LiVCoAl [F-43m, no. 216], (001) plane strained biaxially by +2.4% | vdW-DF-cx | cell volume per atom 12.1 Å^3/atom
Cs4Au2BiSb [Amm2, no. 38] | hybrid DFT (HSE06) | enthalpy of formation -0.52 eV/atom
ZrTiTe4 [P2/m, no. 10] | r2SCAN+D3(BJ) | cell volume per atom 28.8 Å^3/atom
CGa4Cl6O [R3m, no. 160] | r2SCAN+D3(BJ) | enthalpy of formation -0.95 eV/atom
BaSO3 [P21/m, no. 11], at the lattice parameters of BaSeO3 | HISS | calculated minimum direct energy gap 6.602 eV
LuWO4 [P2/c, no. 13], P = 5 GPa | DFT (r2SCAN) | longest center-to-vertex distance in the O coordination polyhedron 2.408 Å | relative change in volume ΔV/V0 -2.923 %
CoNi2IrAl4 [Pmmm, no. 47] | DFT (r2SCAN) | cell volume per atom 12.1 Å^3/atom
SrCaAuP [F-43m, no. 216] | DFT (LDA) | compression modulus 62 GPa
Ag2SiSe3 [P21/c], -1.2% uniaxial strain along [010] | PET-OMat-S (machine-learned potential) | min. optical phonon freq. at Γ (imag. as negative) 20.17 1/cm
Sb2Se3S [Cm, no. 8] | MS1 | average electron effective mass 0.27 m_0
AuGaSn [F-43m, no. 216], at the lattice parameters of NiGaSn | hybrid DFT (HSE06) | density of states within about 0.2 eV of the Fermi energy 0.198 states/eV per atom | average Fermi velocity 12.90 10⁵ m/s
V2Sn [I4/mmm, no. 139], (100) plane strained biaxially by -2% | PBEsol+DMFT | calculated bandgap 0.00 eV
Ca2CdZn3Te6 [P3m1, no. 156] | DFT (r2SCAN) | enthalpy of formation -0.86 eV/atom
Ta2W3Ni [R-3m, no. 166] | mBEEF | density of states within about 0.2 eV of the Fermi energy 1.235 states/eV per atom
ScCuSTe [C2/m, no. 12] | optB88-vdW (remark: doubtful: it includes the strain energy of another functional's geometry) | enthalpy of formation -1.13 eV/atom
FrK4Br5 [Immm] | DFT-PBEsol | calculated bandgap 3.93 eV
LiIrS2 [R-3m, no. 166] | CAM-B3LYP | calculated bandgap 5.05 eV
SnSi4 [C2/m, no. 12] | DFT (LDA) | cell volume per atom 22.1 Å^3/atom
LaScGa2 [P4/mmm], +1% uniaxial strain along [001], other dimensions held | hybrid DFT (HSE06) (remark: without LO-TO splitting) | top zone-centre optical mode 201 1/cm
Al2B3N5 [Imm2, no. 44], (001) plane strained biaxially by +2% | TM | elastic strain energy 9.110 meV per atom | average in-plane stress (σxx + σyy)/2 (tensile > 0) 9.707 GPa
InGaPAs [P2221, no. 17] | PET-OMAD-S (machine-learned potential) | G_Hill 31.64 GPa | isotropic Young's modulus in the Voigt–Reuss–Hill (VRH) scheme 81.47 GPa | ν (Hill average) 0.287 | estimated Vickers hardness (empirical correlation) 4.778 GPa | aggregate compressional wave velocity VP 4.595 km s⁻¹ | polycrystalline shear wave velocity 2.509 km s⁻¹
Al4Sb3Se [Pmm2, no. 25] | DFT-PBEsol | min. optical phonon freq. at Γ (imag. as negative) 32.94 1/cm
CuHg2InTe4 [I-42m, no. 121] | DFT (r2SCAN) | G_Hill 17.17 GPa | isotropic Young's modulus in the Voigt–Reuss–Hill (VRH) scheme 45.61 GPa | elastic modulus C11 57.72 GPa | elastic modulus C12 37.41 GPa | elastic modulus C13 37.30 GPa | elastic modulus C33 58.56 GPa
Nb2MoRu [Fm-3m, no. 225] | DFT-PBEsol | enthalpy of formation -0.24 eV/atom